First-principles data

Na1 O6 Rh1 Si2 (#15) by r2SCAN meta-GGA => closest Si–O contact distance 1.59 Å, closest Rh–O contact distance 2.02 Å, closest Na–O contact distance 2.32 Å
Hf4 Ni3 Pt1 (#25) by r2SCAN meta-GGA => absorption cross section per unit volume of a small sphere in water from 400 to 700 nm 16 μm²/μm³, absorption cross section per unit volume of a small sphere in water from 700 to 1350 nm 5.0 μm²/μm³
Ho5Au2Sb (I4/mcm) by r2SCAN meta-GGA (remark: 4f levels left out) => computed bandgap energy 0.00 eV
Fe1 Mo3 S4 (#2) by r2SCAN meta-GGA => K/G 2.04, longitudinal speed of sound 5.21 km/s, sound velocity vT (shear mode) 2.84 km/s, average sound velocity 3.17 km/s, Debye temperature TD 367 K, minimum lattice thermal conductivity 0.92 W/(m·K)
Ir2 La7 Te2 (#44) by r2SCAN meta-GGA => mean net atomic charge of La from Bader analysis 1.08 e, mean net atomic charge of Ir from Bader analysis -2.37 e, mean net atomic charge of Te from Bader analysis -1.42 e
Cu1 In1 Ni2 (#139) by r2SCAN meta-GGA => PDOS(EF) of nickel 3d orbitals per eV per atom of Ni 0.37, PDOS(EF) of copper 3d orbitals per eV per atom of Cu 0.11, PDOS(EF) of indium 5s orbitals per eV per atom of In 0.048, PDOS(EF) of indium 5p orbitals per eV per atom of In 0.25
Bi1 Zn5 (#191) by r2SCAN meta-GGA => width of the hyperbolic region 0.00 eV, avg. Im ε_inter for λ from 800 to 2500 nm 68
Fr3VCl6·4H2O (#71) by HSE06 hybrid DFT => magnitude of the largest V magnetic moment within atomic spheres 1.55 Bohr magnetons
Cu1 Y2 Zn2 (#71) by r2SCAN meta-GGA => free-carrier plasma frequency 3.71 eV, rms Fermi velocity ⟨v_F²⟩^(1/2) 3.73 ×10⁵ m/s, ρ0λ product 14.8 ×10⁻¹⁶ Ω m², ωp,min 3.04 eV, largest intraband plasma frequency 4.02 eV, ρλ along the most favorable axis 12.6 ×10⁻¹⁶ Ω m²
Sc5 Si2 Te1 (#140) by r2SCAN meta-GGA => saturation magnetization 0.22 T, spin polarization of the density of states at the Fermi level 44 %
Ge3 Pd1 Sr1 (#107) by r2SCAN meta-GGA => n(Pd 4d) per atom summed over filled states 9.3, normalized first moment of the occupied Pd 4d projected density of states about EF -3.84 eV, n(Ge 4s) per atom summed over filled states 1.5, normalized first moment of the occupied Ge 4s projected density of states about EF -8.36 eV, n(Ge 4p) per atom summed over filled states 2.8, normalized first moment of the occupied Ge 4p projected density of states about EF -3.30 eV
Pt1 Rh1 V6 (#200) by r2SCAN meta-GGA => N(EF) with SOC 1.02 per eV per atom, atomization energy per atom with SOC 5.21 eV per atom
Ac1 N3 Np1 (#167) by r2SCAN meta-GGA => V/N 15.5 A^3/atom
S4 Sn3 (#12) by HSE06 hybrid DFT => computed smallest direct gap 0.74 eV, computed Eg (with SOC) 0.74 eV, computed minimum direct band gap with spin-orbit coupling 0.74 eV
Ba1 Bi2 K2 Pb1 (#26) by r²SCAN+rVV10 => n(Pb 6p) per atom summed over filled states 2.5, n(Bi 6s) per atom summed over filled states 1.8, centroid of the occupied Bi 6s PDOS (E_VBM = 0) -10.31 eV, n(Bi 6p) per atom summed over filled states 4.2, centroid of the occupied Bi 6p PDOS (E_VBM = 0) -1.58 eV
Se3 Sn1 U1 (#11) by r²SCAN+rVV10 => E_hull 38 meV/atom, cohesive energy of the solid 4.58 eV per atom, density ρ 7.36 g cm⁻³
Ba3Ga3TaSi2O14 (P321) by r²SCAN shifted to the HSE06 gap => direct absorption onset at α = 1 μm⁻¹ 5.76 eV, computed energy difference ΔE (absorption onset minus band gap) 0.13 eV, direct absorption onset at α = 10 μm⁻¹ 6.30 eV, direct absorption coefficient at 589 nm 0.00 per μm, ideal PCE at 0.5 μm absorber thickness (direct transitions only) 0.0 %
B1 La1 Ni3 Pt1 (#191) by r2SCAN meta-GGA => wavelength of the reflectance dip 700 nm, reflectivity at the dip 53 %
Mn1 Ta6 W5 (#71) by r2SCAN meta-GGA => worst-axis resistivity scaling figure of merit ρ0 × λ 14.7 ×10⁻¹⁶ Ω m²
Ba2 Bi1 Ge3 Pd4 (#115) by r2SCAN meta-GGA => V/N 22.4 A^3/atom
Al3 Au4 Ga1 Sr2 (#115) by r2SCAN meta-GGA => intensity reflection coefficient at 450 nm 67 %, intensity reflection coefficient at 550 nm 72 %, intensity reflection coefficient at 633 nm 71 %, intensity reflection coefficient at 650 nm 70 %
Cr3 O16 P4 Sb1 (#6) by r²SCAN+U => mh* along b 1.6 mₑ, hole eff. mass (2° from a) 8.1 mₑ, effective mass of holes at 2° to the ab-plane normal 41 mₑ
HfRuPtAl (I-4m2) by r2SCAN meta-GGA => ΔHf -0.97 eV per atom
NaLiPdF5 (C2/c) by r²SCAN shifted to the HSE06 gap => real part of the refractive index for E ∥ b at 589 nm 1.59, refractive index at 589 nm for light polarized at 27° to a 1.61, refractive index at 589 nm at 51° to the c axis 2.13